Computed values

Al3AsSb2 (space group P3m1) by GGA-PBEsol (remark: without LO-TO splitting) -> top zone-centre optical mode 353 cm^-1
Cd4SSe2Te (space group P-4m2) by HSE -> volume 29.5 A^3/atom
TaV2TiSi4 (space group Pmm2) by GGA-PBEsol -> bulk modulus 176 GPa
YLa2Ag (space group I-4m2) by r²SCAN+SOC -> calculated bandgap 0.00 eV
Sn2As2STe4 (space group P-3m1) by rVV10 -> GH 25.42 GPa, E_Hill 63.31 GPa, C11 83.87 GPa, C12 22.32 GPa, C13 29.06 GPa
Ta4CN3 (space group P2/m) by GGA-PBEsol -> intrinsic resistivity at 300 K 20.2 micro-ohm cm
Ba2PSbO6 (space group Fm-3m) by HSE -> calculated smallest valence-to-conduction band gap at the same k-point 3.905 eV, hole conductivity effective mass (directional harmonic mean) 0.764 m_e
Zn3Cd2Te5 (space group R3m) by PET-OMAD-S (machine-learned potential) -> C44 15.78 GPa, Poisson's ratio (Hill) 0.317, isotropic aggregate VP 3.441 km s⁻¹, polycrystalline shear wave velocity 1.782 km s⁻¹, Debye temperature derived from elastic moduli 190.2 K
Cd2BaN2 (space group P-3m1) by HSE -> unit-cell edge length a 3.871 Å, c 6.845 Å, volumetric mass density 7.294 g/cm^3, average distance from each atom to its closest neighbor 2.447 Å
Sc2NS (space group R3m) by GGA-PBEsol -> intrinsic resistivity at 300 K 27.4 micro-ohm cm
Ga3InAs3Sb (space group Pm), same cell size and shape as InGa3P3Sb by HSE -> calculated bandgap 0.55 eV
VTaC2 (space group P4/mmm) by HISS -> volume 9.9 A^3/atom
ZnMgNa2B2N4 (space group C222) by GGA-PBEsol -> hole conductivity effective mass (directional harmonic mean) 1.252 m_e, highest zone-center phonon frequency of the computed cell 1702 cm^-1
Ge2BiSbTe5 (space group R3m) by vdW-DF3-opt1 -> formation enthalpy -0.11 eV/atom
Pd2SrP2 (space group I4/mmm) by r²SCAN -> intrinsic resistivity at 300 K 23.6 micro-ohm cm
Nb2Ta2Hf (space group P-1) by GGA-PBEsol -> unit-cell edge length a 2.900 Å, b 4.644 Å, c 7.240 Å, volumetric mass density 13.20 g/cm^3, average distance from each atom to its closest neighbor 2.830 Å, Hf–neighbour distance averaged over the 14 closest atoms 3.075 Å
ScGa4YN6 (space group P3m1), same cell size and shape as YGa4AlN6 by DD-PBE0 -> calculated bandgap 3.48 eV
CdAgCa2 (space group P4/mmm) by r²SCAN -> volumetric mass density 4.718 g/cm^3, average distance from each atom to its closest neighbor 3.250 Å, unit-cell edge length a 5.332 Å, c 3.720 Å, average distance from the Cd site to its 8 nearest neighbors 3.250 Å
Y4C2SbP (space group P-6m2), on the lattice of Sc4C2SbP by GGA-PBEsol -> DOS near EF (about ±0.2 eV) 0.304 states/eV per atom
fcc Pd, +2.4% [110] uniaxial strain by GGA-PBEsol -> λ 0.347, mean free path le of conduction electrons at 300 K 7.484 nm
W4SiC3 (space group Fmm2) by LDA (remark: doubtful: it includes the strain energy of another functional's geometry) -> formation enthalpy 0.13 eV/atom
NiCo3V2 (space group Cmmm), under an applied pressure of 2.5 GPa by HSE -> DOS near EF (about ±0.2 eV) 0.659 states/eV per atom
TaCs3S2Se2 (space group Fmm2), (001)-plane biaxial strain: -2% by HSE -> volume 39.0 A^3/atom
PbSnMg2S2Se2 (space group Cm) by r²SCAN+rVV10+SOC -> hole conductivity effective mass (directional harmonic mean) 0.491 m_e, alloy formation enthalpy from the C2/m parent compounds MgPbSSe and MgSnSSe 0.956 meV atom⁻¹
TiTaSi2 (space group Pmc21) by optB86b-vdW -> DOS near EF (about ±0.2 eV) 0.534 states/eV per atom
Sn2Ag (space group Fm-3m), (111)-plane biaxial strain: +1.6% by PET-OMAD-S (machine-learned potential) -> volume 24.7 A^3/atom
GaZn2LaMg (space group I-4m2) by GGA-PBEsol -> lowest zone-center optical phonon frequency (negative if imaginary) 92.17 cm^-1, phonon-limited basal-plane resistivity at 300 K 28.01 micro-ohm cm, ρph(300 K) along c 30.16 micro-ohm cm, λ 0.425, mean free path le of conduction electrons at 300 K 5.841 nm
Zn2Cd2MgO5 (space group R3m), +2% equibiaxial strain in (10-10), other strain components zero by HSE -> calculated smallest valence-to-conduction band gap at the same k-point 1.728 eV, energy difference ΔE with respect to the unstrained lattice 9.263 meV atom⁻¹, average of the two in-plane principal stresses (tension taken as positive) 5.259 GPa
SnNa2MgSSe3 (space group Cm) by PET-OMat-S (machine-learned potential) -> lowest zone-center optical phonon frequency (negative if imaginary) 55.44 cm^-1
ScNa2O6Cl (space group R-3) by GW (G0W0@HSE06) -> calculated bandgap 4.36 eV
Ni2HfSi2 (space group I4/mmm), under an applied pressure of 20 GPa by r²SCAN-L -> DOS near EF (about ±0.2 eV) 0.517 states/eV per atom
Pd3In (space group Immm) by r²SCAN -> unit-cell edge length a 4.119 Å, b 4.125 Å, c 7.527 Å, volumetric mass density 11.27 g/cm^3, average distance from each atom to its closest neighbor 2.789 Å, In–neighbour distance averaged over the 12 closest atoms 2.832 Å